First-principles data

* rhombohedral Ni$_{3}$Ir$_{2}$ [R$\bar{3}$m, no. 166], (01$\bar{1}$2) slab: r²SCAN surface energy 2.43 J/m²